{"compound": "clean NiSi(010) surface (indexed in Pnma with b as the shortest axis)", "system": "surface Ni atom (bonded to 4 Si, and to C and Al of the adsorbate; 0.2 Å above the adsorbate-free surface's top heavy atom) beside reacted AlEt3 (split into C4H10Al (on Ni) and C2H5 (on Si)), surface concentration Γ = 0.89 nm⁻²", "method": "PBEsol ΔSCF on r²SCAN+rVV10 geometries", "remark": "its lab check passed, but had no case like this; the thin slab distorts; the surface is metastable, as it has a lower form; other products may be lower", "core-level Ni 2p3/2 binding-energy shift (relative to the substrate's own line) [eV]": -0.50}